Simulation summary

| Compound | Symmetry | System | Functional | Remark | Result |
|---|---|---|---|---|---|
| MgSc2Pt2 | Immm | - | AM05 | - | E_form -0.93 eV per atom |
| Cs3Fr2H6Na | Cm, monoclinic | - | PET-MAD-S 1.6+D3(BJ) (machine-learned potential) | - | E_form -0.19 eV per atom |
| HfMgNiZn | F-43m, cubic | - | PBEsol | without LO-TO splitting | highest optical phonon frequency at Γ 284 cm-1 |
| RbAuF6 | R-3m | - | LDA | - | elastic-constant Debye temperature T_D 172.0 K |
| AuFe2Pd3 | P4/mmm, tetragonal | - | PBEsol | - | isotropic aggregate V_S 2.347 km/s; elastic-constant Debye temperature T_D 324.9 K |
| ZnCdSn2P2As2 | C2 | +1% uniaxial strain along [001] | r2SCAN0 | - | calculated band gap 1.65 eV |
| Pb5S4Se | C2/m, monoclinic | - | mTASK | doubtful | CBM effective mass 0.21 m0 |
| Cd3K6O | C2/m, monoclinic | - | r2SCAN | - | N(E) within ~0.2 eV of E_F 0.515 states/eV per atom |
| AgBiF4 | P4/mmm, tetragonal | - | PET-OMAD-S (machine-learned potential) | without LO-TO splitting | highest optical phonon frequency at Γ 364 cm-1 |
| NiAs-type BaO | P63/mmc | -2% biaxial strain in the (10-10) plane | r2SCAN | - | energy relative to the unstrained structure 7.497 meV per atom; average in-plane stress (tensile positive) -2.777 GPa |
| MoS4W | P-6m2, hexagonal | uniaxially strained by -1% along [11-20] | rev-vdW-DF2 | without LO-TO splitting | highest optical phonon frequency at Γ 461 cm-1 |
| Al2Bi3In3P2 | R3m, rhombohedral | keeping the In3Al2P2Sb3 lattice | MACE-MPA-0 (machine-learned potential) | without LO-TO splitting | highest optical phonon frequency at Γ 332 cm-1 |